DFT results

rev-vdW-DF2 run on NbVMoSi (niobium vanadium molybdenum silicide) in Ama2, No. 40 (remark: doubtful: it includes the strain energy of another functional's geometry) finished: energy of mixing from V2MoSi and Nb2MoSi in the P42/mmc structure = 10.37 meV/atom